Calculated properties

Crystal; Symmetry; System; Theory; κ-weighted median phonon group velocity for transport along the most conductive direction [km/s]; Median heat-carrier lifetime in the most thermally conductive direction [ps]
orthorhombic BaCu₃O₄; #65; at T = 600 K; r2SCAN meta-GGA; 2.5; 0.91